Computed values

At the r2SCAN level, tetragonal Y2Sc4In2PN [I4/mmm, No. 139] (remark: doubtful: the cell and its end members may not have kept one structure) shows a ΔE_mix vs. P4/mmm YSc2InN and P4/mmm YSc2InP of -6.340 meV/atom.